First-principles data

| Compound | Space group | Method | Remark | Result |
|---|---|---|---|---|
| YScCu2Ga2 | P-3m1 | r2SCAN | - | a 4.258 Å; unit-cell parameter c 6.790 Å; density 6.235 g/cm^3; avg. NN distance rNN 2.632 Å; shortest bond length from Ga to its first coordination sphere 2.459 Å; maximum distance from Ga to its first-shell neighbors 2.459 Å |
| Mo3Ag | P2/m | PBEsol | without LO-TO splitting | highest optical phonon frequency at Γ 237 cm-1 |